DFT results

compound	method	remark	work of separation per unit area [J/m²]
the Σ49 (853)[-111] symmetric tilt grain boundary in bcc Mo	RPBE	not checked against measurements	3.89